First-principles data

We ran ωB97M-V//ωB97X-D3(BJ) on gaseous SbCl(NiPr2) (name: chloro(diisopropylamido)antimony) (remark: not checked against measurements) and found that its ionization energy (adiabatic) is 6.66 eV.
When an In atom (bonded to 6 O at 2.14 to 2.30 Å) in amorphous In-Ga oxide (In:Ga = 3:1) (defect-free, quenched sample 5) is calculated with LAK on r²SCAN geometries (remark: such values missed their lab check, which had only other elements; a learned potential made the glass; the sign means little, as η is near 1), the ¹¹⁵In nuclear quadrupole coupling constant (C_Q) is 176 MHz.
When the aqueous conversion of [Cd(C3H2O4)2(H2O)3]²⁻ (octahedral, singlet, ligand bound by 3 carboxyl O) to [Cd(C3H2O4)2(H2O)2]²⁻ (trigonal bipyramidal, singlet, ligand bound by 3 carboxyl O) (balanced by liquid water; ligand, in any protonation state: malonate) is calculated with r²SCAN-D4/SMD//B3LYP-D4 with no outer waters (remark: not checked against measurements), the standard ΔG at 25 °C is 4.1 kJ/mol.
We ran RPBE on Ti diffusion along the Σ5 (310)[001] symmetric tilt grain boundary in fcc Ir (remark: the same calculation in r2SCAN missed its lab check) and found that its substitutional titanium energy relative to the most stable titanium state there is 0.00 eV, its energy of the Ti_Ir–v_Ir pair above the most favourable Ti configuration there is 1.26 eV and its E(Ti interstitial or interstitialcy) − E(most stable Ti state there) is 1.35 eV.
We ran DFT-r2SCAN on C on As's site next to interstitial H in zinc-blende AlAs (F-43m) (charge -2, C2v symmetry, local vibrational mode: the 2nd highest of 14) and found that its deuterium isotopic shift Δν in the harmonic approximation (D substituted for the defect H) is -341.2 cm^-1, its harmonic H/D frequency ratio with the defect's H replaced by D is 1.381 and its harmonic vibrational frequency shift on substituting ¹³C for the defect's ¹²C is -1.1 cm^-1.
When the (010) surface of P (Cmce) (black-phosphorus-type structure, axes a < c < b, 16.0 Å slab, relaxed in the 1×1 cell, cut between atomic planes 3.22 Å apart, for the outermost P atom) is calculated with r²SCAN+rVV10, the outward relaxation relative to the bulk-terminated position is 0.00 angstrom, the lateral displacement relative to the bulk-terminated position is 0.00 angstrom, the partial charge from Bader analysis is 0.00 e and the shortest P-P interatomic distance is 2.208 angstrom.
We ran BEEF-vdW on rev-vdW-DF2 geometries on an ordered monolayer of the thiol C8H18S (R-SH → RS* + ½ H2, R = octyl) on bare W₂N(001) crystallizing in the tetragonal β-Mo₂N type (remark: not checked against measurements; the uncoated surface has a lower, rebuilt form; a small difference, which magnifies errors) and found that its grafting energy per additional molecule between grafting densities of 3.64 and 5.46 nm⁻² (negative = favourable) is -2.3 eV.
When the S_Si–Ge_Si pair in elemental silicon-I (total spin moment of 0 μB in the +2 charge state and 1 μB in the +1 charge state) is calculated with DFT-HSE06 (remark: such values missed their lab check), the full width at half maximum of the emission band at 0 K for electron capture at charge +2 is 0.04 eV and the emission linewidth at 0 K for hole capture by the +1 charge state is 0.12 eV.
We ran transition-state theory with Eckart tunneling on r²SCAN-D4//ωB97X-D3(BJ) on the gas-phase formation of TiCl₂I₂ and HCl from TiCl₃I and HI by protonolysis (remark: the same calculation in ωB97M-V missed its lab check on rates) and found that its log10 k at 100 °C (high-pressure limit, k in cm³ molecule⁻¹ s⁻¹) is -20.6, its log10 k at 200 °C (high-pressure limit, k in cm³ molecule⁻¹ s⁻¹) is -19.0, its log10 k at 300 °C (high-pressure limit, k in cm³ molecule⁻¹ s⁻¹) is -18.0 and its log10 k at 400 °C (high-pressure limit, k in cm³ molecule⁻¹ s⁻¹) is -17.2.
When an In atom (neighbours O at 2.02, 2.10 and 2.30 Å; H at 1.90 Å; nearest metal In at 3.06 Å; 1.77 Å from the defect) at an O vacancy holding one H (charge 0; as H on metal; the missing O was bonded to 3 In; nearest metals In at 1.8 Å, In at 2.3 Å, In at 2.3 Å, Zn at 3.1 Å and In at 3.5 Å) in non-crystalline In-Zn oxide of metal composition In:Zn = 2:1 is calculated with LAK on r²SCAN geometries (remark: not checked against measurements; a learned potential made the glass; it may ionize in a larger cell; the isotropic part lacks core polarization; this form is never the stable one in HSE06), the isotropic ¹¹⁵In HFCC is 792 MHz, the weakest principal hyperfine coupling to the indium-115 nucleus is 723 MHz, the intermediate-magnitude principal value of the ¹¹⁵In hyperfine tensor is 734 MHz and the ¹¹⁵In hyperfine coupling tensor principal component (largest in magnitude) is 920 MHz.
We ran r²SCAN+rVV10 on the etch step (*N)2(*NH)SiCl + HF(g) + HF(g) → (*N)(*NH)SiClF + *NH + HF(g) (HF breaking the Si-N back bond (to *N), with a second HF as the proton's relay) on β-Si3N4(0001) with 6.0 Cl and 6.0 NH per nm² (1.50 nm² cell) (remark: this method missed its lab check on barriers; a higher saddle may lie on the way; the saddle covers only a later part of the step) and found that its Ea (from the adsorbed state) is 1.97 eV and its transition state energy ETS referenced to the free reactants is 1.36 eV.
When Ptᵢ in Si₂CN₄ (silicon carbodiimide nitride) (#41) is calculated with r²SCAN with HSE06 band edges (remark: a lower state may be missing; a further charge may be stable), the highest stable defect charge state is 2 e.
When the recoil ejection of O from the surface of fluorinated bixbyite Y2O3(111), with 9.3 F per nm² (O atom 0.35 Å below the topmost atom, with 3 O-Y bonds to the surface, 10.97 eV recoil along the outward surface normal, 1.94 nm² cell, 0 K, single trajectory) is calculated with r²SCAN molecular dynamics, the E⊥(O) at t = 50.41 fs is 1.82 eV and the E⊥(O) at t = 62.06 fs is 1.58 eV.
We ran PBE0-D3(BJ)//ωB97X-D3(BJ) on the pre-reactive complex of the abstraction Al(CH₃)₂Cl + O → Al(CH₂)(CH₃)Cl + OH in the gas phase (triplet state) (remark: not checked against measurements) and found that its enthalpy relative to the separated reactants at 298 K is -151.0 kJ/mol.
When Al on Ga's site next to Li on Ga's site in wurtzite GaN (P63mc) (net spin 1 μB at charge -1 and 0 μB at charge -2) is calculated with HISS (remark: such values missed their lab check), the vertical transition energy for radiative electron capture, initial charge state -1 is 1.55 eV, the E_abs for electron photoemission to the conduction band from q = -2 (vertical) is 3.30 eV, the vertical luminescence energy for valence-band hole capture, initial defect charge -2 is 0.75 eV and the vertical optical transition energy for hole ionization at q = -1 is 2.51 eV.
We ran r²SCAN + T-matrix and Boltzmann transport on W_Zn in ZnInGaO₄ (IGZO) (#160) (ordered host, 1×10²⁰ defects per cm³ in charge state +4, excluding free-carrier scattering) (remark: this method missed its lab check on dopants that give free carriers; the defect's scattering is probably a little low; the real, disordered material conducts heat much less well) and found that its mode-averaged phonon-defect scattering rate at 0.5 THz with only the interatomic force constants (IFCs) perturbed is 0.073 ns⁻¹ and its mode-averaged phonon-defect scattering rate at 1 THz with only the interatomic force constants (IFCs) perturbed is 1.6 ns⁻¹.
When an In atom (bonded to 5 O; 3.15 Å from the defect) at interstitial H (charge -1; as a hydroxyl; nearest metals Ga at 2.4 Å, In at 2.6 Å, Ga at 2.6 Å, Ga at 2.9 Å and In at 3.2 Å) in amorphous In-Ga oxide (In:Ga = 1:5) is calculated with HSE06 on r²SCAN geometries (remark: such values missed their lab check, which had only other elements; a learned potential made the glass; metals trap two of the electrons, and in HSE06 such forms are almost never as stable as charge +1; includes a lasting rearrangement of the glass), the ¹¹⁵In nuclear quadrupole coupling constant (C_Q) is 327 MHz.
When the reaction SiH2Cl2* → SiH2Cl* + Cl* on Si-terminated IrSi(011) (axes b < a < c) precovered with 2.5 CH2CHCH2 per nm² (slab area 1.57 × 10⁻¹⁴ cm² per cell) is calculated with RPBE//rev-vdW-DF2 (remark: DFT didn't follow the whole path; the reactant is unbound in this method, so this means little), the forward barrier Ea,fwd, referenced to the adsorbed reactant is 1.16 eV.
We ran DFT-r2SCAN on Pᵢ in TiN (titanium(III) nitride) (#225) (lowest-energy site, P kicks out N and occupies its site, P coordinated by 6 Ti and 2 N, host N displaced off-lattice) and found that its ħω_min of the three P normal modes (frozen host) is 52 meV, its P LVM energy (middle of 3 modes, fixed host) is 59 meV and its highest of the three localised-mode energies of phosphorus (frozen host) is 61 meV.
We ran DFT-r2SCAN on transport of a substitutional Mn atom with an accompanying vacancy on the Ni sublattice along the Σ3 (111)[11̄0] symmetric tilt grain boundary of CsCl-prototype NiAl (remark: not checked against measurements; a path might leave an antisite behind; a lower path may exist) and found that its migration barrier Em, [11̄0] direction is 2.29 eV, its migration barrier Em, [112̄] direction is 2.29 eV, its lowest-direction migration energy relative to bulk is -0.56 eV and its migration barrier in the easiest direction minus the bulk's, plus the segregation energy is -1.12 eV.
When the reaction SiH2I2* → SiHI2* + H* on Co/Si-terminated CoSi(100) precovered with 1.3 iPr-amd per nm² (1.56 nm² cell, iPr-amd: N,N'-diisopropylacetamidinate) is calculated with r²SCAN+rVV10//rev-vdW-DF2 (remark: not checked against measurements; a bond is so stretched that an adsorbate may be little more than its pieces; the slab's lower magnetic state isn't used), the ΔrE for separately adsorbed species is -0.54 eV.
We ran harmonic transition-state theory on r²SCAN+rVV10//rev-vdW-DF2 on the splitting of surface-bound HCHO into surface-bound HCO and H on the rhodium (111) surface already carrying 1.9 ethylcyclopentadienyl ligands per square nanometer (slab area 1.57 × 10⁻¹⁴ cm² per cell) (remark: the same calculation in rev-vdW-DF2 missed its lab check on clean surfaces' barriers; the slab's lower magnetic state isn't used) and found that its log10 k_fwd (s⁻¹) at 200 °C is 13.0, its log10 k_fwd (s⁻¹) at 300 °C is 13.1, its log10 k_fwd (s⁻¹) at 400 °C is 13.1 and its log10 of the reverse rate constant in s⁻¹ at 300 °C, per site at unit coverages is 5.8.
We ran r²SCAN+rVV10 on EtSH adsorbed on AlN(10-10), with one NH2 on each top Al and one H on each top N (undissociated, 1.08 molecules/nm²) and found that its q_ads (Bader, net) is -0.03 e and its adsorption-induced vacuum level shift is 0.09 eV.
We ran DFT-r2SCAN on an O atom (bonded to 1 In, 1 Ga and 1 Zn; 2.82 Å from the defect) at an O vacancy (charge +2; the missing O was bonded to 1 In and 2 Ga; nearest metals Ga at 2.6 Å, In at 2.6 Å, Ga at 2.8 Å, Ga at 3.0 Å and Ga at 3.2 Å) in amorphous InGaZnO_x (In/Ga/Zn molar ratio 1/4/1) (remark: not checked against measurements; a learned potential made the glass; without the cell's charged background, about 0.2 eV higher per unit of positive charge; with the core hole its sign may differ) and found that its O 1s BE shift (initial state only) vs. mean O BE of the defect-free film is -0.34 eV and its initial-state O 1s core-level binding energy shift relative to the same atom in the defect-free structure is 0.19 eV.
We ran rev-vdW-DF2 on the sublimation 1/2 Ag2(C10H19N2)2(s) → AgC10H19N2(g) (C10H19N2 has SMILES CC(C)(C)N=C1CCC(C)(C)[N-]1) (molecular solid, space group: P21/c, formula units per primitive cell: 2) (remark: this method missed its lab check on differences between like compounds) and found that its zero-point energy change on sublimation is -5.7 kJ/mol.
When H2 adsorbed on Al-terminated γ-TiAl(110) precovered with 8.8 H per nm² (1.37 nm² cell) is calculated with rev-vdW-DF2, the d_H–H of the adsorbed species is 0.75 angstrom.
When the transition state of the gas-phase protolysis MoOCl4 + HBr → MoOBrCl3 + HCl (singlet path) is calculated with ωB97X-D3(BJ), the r(H–Cl) for the bond being formed is 1.48 angstrom and the Mayer bond order of the incipient H···Cl bond is 0.54.
When the aqueous conversion of [Hf(C9H6NO)(OH)3(H2O)] (distorted octahedral, singlet, ligand bound by 1 phenolic O and 1 ring N) to [Hf(C9H7NO)(OH)4(H2O)] (octahedral, singlet, ligand bound by 1 phenolic O, protonated at ring N) (balanced by liquid water; ligand, in any protonation state: 8-hydroxyquinolinate) is calculated with r²SCAN-D4/SMD//B3LYP-D4 with no outer waters (remark: not checked against measurements), the standard ΔG at 25 °C is 17.9 kJ/mol.
When F on O's site next to Ti on Hf's site in monoclinic HfO2 (P21/c) (charge -1, spin 1, on the O site with 3 Hf at a mean 2.08 Å, about C1 symmetry, nucleus: O with 3 Hf at 2.09 to 2.18 Å and 1 Ti at 2.21 Å, 2.21 Å from the atom with the most spin) is calculated with DFT-HSE06, the smallest-magnitude principal value of the ¹⁷O hyperfine tensor is 1.16 MHz, the principal component of A(¹⁷O) with the second-largest magnitude is 2.16 MHz, the principal component of A(¹⁷O) with the largest absolute value is 3.64 MHz and the core-polarization contribution to the ¹⁷O isotropic hyperfine coupling constant is 0.28 MHz.
When decohesion at a (111) layer of ruthenium atoms substituting for copper in Cu (copper) (#225) (Γ_Ru = 9.04 nm⁻² (1 per 2 primitive 2D cells), cell charge q = 0, cleaved between atomic planes spaced by 2.06 Å) is calculated with RPBE on rescaled r²SCAN geometries (remark: not checked against measurements), the relaxed cleavage energy (sum over both faces) is 2.63 J/m².
When [Cu(C₇H₅O₃)(OH)]⁻ in aqueous solution (linear, singlet, ligand bound by 1 carboxyl O, protonated at phenolic O; ligand, in any protonation state: salicylate) is calculated with B3LYP-D4/C-PCM with 12 explicit outer waters, the ⟨r(Cu–O_carboxyl)⟩ is 1.889 angstrom, the mean bond length ⟨Cu–OH⟩ is 1.855 angstrom, the number of solute–outer water hydrogen bonds with the solute as donor is 0.00 and the H-bond count with outer waters (solute as acceptor) is 5.
When an O atom (bonded to 4 In; 3.37 Å from the defect) at interstitial H (charge -1; as a hydroxyl; nearest metals Zn at 2.2 Å, In at 2.3 Å, In at 2.6 Å, In at 2.8 Å and In at 3.4 Å) in non-crystalline In-Zn oxide of metal composition In:Zn = 5:1 is calculated with DFT-r2SCAN (remark: not checked against measurements; a learned potential made the glass; it may ionize in a larger cell; metals trap two of the electrons, and in HSE06 such forms are almost never as stable as charge +1; without the cell's charged background, about 0.2 eV higher per unit of positive charge; with the core hole its sign may differ), the O 1s BE shift (initial state only) vs. mean O BE of the defect-free film is -0.13 eV and the initial-state O 1s core-level binding energy shift relative to the same atom in the defect-free structure is -0.07 eV.